reaction of a surface-bound acac ligand with one O adatom yielding surface-bound CH3C(O)CHC(CH2)O and OH on the (0001) face of Ru, acac: acetylacetonate; rev-vdW-DF2; C-H distance in the transition state (breaking bond): 1.44 Å; H-O distance in the transition state (forming bond): 1.39 Å; magnitude of the transition state's imaginary frequency (rigid slab): 1444 cm-1; net Bader charge on the adsorbate in the transition state: -1.52 e; zero-point correction to the forward barrier: -0.20 eV
conversion of adsorbed Ir(CH2CHCH2)(CO)3 and adsorbed oxygen into adsorbed Ir(CH2CHCH)(CO)3 and adsorbed OH on Ir(211); rev-vdW-DF2 (remark: the barrier may be far too high, as the path may not begin at the reactant's lowest pose; further bonds break past the saddle); C-H distance in the transition state (breaking bond): 1.50 Å; H-O distance in the transition state (forming bond): 1.18 Å; magnitude of the transition state's imaginary frequency (rigid slab): 1456 cm-1; net Bader charge on the adsorbate in the transition state: -1.27 e; zero-point correction to the forward barrier: -0.16 eV
HCHO* dissociation into HCO* and H* on the Si-terminated C49-TiSi2(021) surface (a < c < b); rev-vdW-DF2; C-H distance in the transition state (breaking bond): 1.59 Å; magnitude of the transition state's imaginary frequency (rigid slab): 1005 cm-1; net Bader charge on the adsorbate in the transition state: -1.44 e; zero-point correction to the forward barrier: -0.17 eV
CH3C(CH)OH(ads) → CH3C(C)OH(ads) + H(ads) on the Rh(111) surface; rev-vdW-DF2; C-H distance in the transition state (breaking bond): 1.49 Å; magnitude of the transition state's imaginary frequency (rigid slab): 699 cm-1; net Bader charge on the adsorbate in the transition state: -0.11 e; zero-point correction to the forward barrier: -0.12 eV
the reaction Mo(CH2CHCH2)Cp(CO)2* → Mo(cyclo[CCHCHCHCH])(CH2CHCH2)(CO)2* + H* on Mo(110) precovered with 2.9 CH2CHCH2 per nm², 1.75 nm² cell; rev-vdW-DF2 (remark: the layer rearranges into a higher form than its reference, and a lower one may exist; the search may have missed a lower arrangement of the layer); C-H distance in the transition state (breaking bond): 1.51 Å; magnitude of the transition state's imaginary frequency (rigid slab): 986 cm-1; net Bader charge on the adsorbate in the transition state: -2.93 e; zero-point correction to the forward barrier: -0.16 eV
the reaction CH3CC* → CH2CC* + H* on Sc/Si-terminated ScSi(010) (axes c < a < b); rev-vdW-DF2; C-H distance in the transition state (breaking bond): 1.80 Å; magnitude of the transition state's imaginary frequency (rigid slab): 780 cm-1; net Bader charge on the adsorbate in the transition state: -2.43 e; zero-point correction to the forward barrier: -0.15 eV
decomposition CHC* → C2* + H* over Ni-terminated δ-Ni2Si(100), indexed with b < a < c; rev-vdW-DF2; C-H distance in the transition state (breaking bond): 1.72 Å; magnitude of the transition state's imaginary frequency (rigid slab): 702 cm-1; net Bader charge on the adsorbate in the transition state: -1.19 e; zero-point correction to the forward barrier: -0.12 eV
the reaction CH3NCH2* → CH3NCH* + H* on Al/Ir-terminated IrAl(110); rev-vdW-DF2 (remark: the saddle has no imaginary mode on a rigid slab); C-H distance in the transition state (breaking bond): 1.30 Å; net Bader charge on the adsorbate in the transition state: -0.61 e; zero-point correction to the forward barrier: -0.11 eV
dissociation of adsorbed CH3CH2CHC into CH3CHCHC* and H* on Al-terminated Al3Ti(110); rev-vdW-DF2; C-H distance in the transition state (breaking bond): 1.73 Å; magnitude of the transition state's imaginary frequency (rigid slab): 745 cm-1; net Bader charge on the adsorbate in the transition state: -2.04 e; zero-point correction to the forward barrier: -0.21 eV
reaction cyclo[C(CH2CH3)CH2CH2CH2CH]* → cyclo[C(CH2CH3)CH2CH2CHCH]* + H* on Si-terminated CoSi2(111); rev-vdW-DF2; C-H distance in the transition state (breaking bond): 1.45 Å; magnitude of the transition state's imaginary frequency (rigid slab): 975 cm-1; net Bader charge on the adsorbate in the transition state: -0.28 e; zero-point correction to the forward barrier: -0.18 eV
dissociation of adsorbed CH3CC into CH2CC* and H* on Si-terminated NbSi2(10-12); rev-vdW-DF2; C-H distance in the transition state (breaking bond): 1.68 Å; magnitude of the transition state's imaginary frequency (rigid slab): 917 cm-1; net Bader charge on the adsorbate in the transition state: -2.66 e; zero-point correction to the forward barrier: -0.18 eV
dissociation of adsorbed CHCHCC into adsorbed CCHCC and an adsorbed H atom on Si-terminated PtSi(011) (axes b < a < c); rev-vdW-DF2; C-H distance in the transition state (breaking bond): 1.48 Å; magnitude of the transition state's imaginary frequency (rigid slab): 1166 cm-1; net Bader charge on the adsorbate in the transition state: -1.76 e; zero-point correction to the forward barrier: -0.18 eV
reaction Cu(dmap)* + O* → Cu(CH3N(CH3)CH2C(CH3)O)* + OH* on Cu(111), dmap: 1-dimethylamino-2-propoxide; rev-vdW-DF2; C-H distance in the transition state (breaking bond): 1.42 Å; H-O distance in the transition state (forming bond): 1.19 Å; magnitude of the transition state's imaginary frequency (rigid slab): 1313 cm-1; net Bader charge on the adsorbate in the transition state: -0.95 e; zero-point correction to the forward barrier: -0.19 eV
formation of cyclo[C(CH3)CH2CH2CH2CH]* and H* from cyclo[C(CH3)CH2CH2CH2CH2]* on the Al3Sc(111) facet with Al/Sc termination; rev-vdW-DF2; C-H distance in the transition state (breaking bond): 1.48 Å; magnitude of the transition state's imaginary frequency (rigid slab): 797 cm-1; net Bader charge on the adsorbate in the transition state: -0.69 e; zero-point correction to the forward barrier: -0.14 eV
elementary step cyclo[C(CCH2)CHCHCHCH]* ⟶ cyclo[C(CCH2)CCHCHCH]* + H* on the Ru/Si-terminated (110) facet of RuSi in the CsCl structure; rev-vdW-DF2 (remark: the barrier may be too low, as DFT didn't follow the whole path); C-H distance in the transition state (breaking bond): 1.67 Å; magnitude of the transition state's imaginary frequency (rigid slab): 647 cm-1; net Bader charge on the adsorbate in the transition state: -1.42 e; zero-point correction to the forward barrier: -0.16 eV
elementary step CHCHN* → CCHN* + H* at the Al/Ni-terminated (110) surface of NiAl; rev-vdW-DF2; C-H distance in the transition state (breaking bond): 1.71 Å; magnitude of the transition state's imaginary frequency (rigid slab): 717 cm-1; net Bader charge on the adsorbate in the transition state: -2.23 e; zero-point correction to the forward barrier: -0.14 eV